{"compound": "bare α-Al2O3(0001)", "system": "surface Al atom (bonded to 3 O, and to N of the adsorbate; 0.4 Å above the adsorbate-free surface's top heavy atom) beside reacted trisilylamine (split into H8NSi3 (on Al and O) and H (on Al)), coverage 0.73 per nm²", "method": "r²SCAN ΔSCF on r²SCAN+rVV10 geometries", "remark": "its lab check passed, but had no case like this; other products may be lower", "Al 2p3/2 relative binding energy (substrate line set to zero) [eV]": -0.17, "ΔBE_initial(Al 2p3/2) vs. substrate peak [eV]": -0.38, "final-state relaxation term in BE(Al 2p3/2) − BE(substrate Al 2p3/2) [eV]": 0.21}